Simulation summary

Calculations on an interstitial carbon impurity just beneath the (10-11) face of ruthenium (1.5 C/nm², most stable site at a depth of 2.15–4.3 Å) with rev-vdW-DF2 yield a vibrational frequency of C in the fixed host (lowest of three modes) of 550 cm⁻¹, a vibrational frequency of C in the fixed host (middle of three modes) of 624 cm⁻¹ and a vibrational frequency of C in the fixed host (highest of three modes) of 631 cm⁻¹.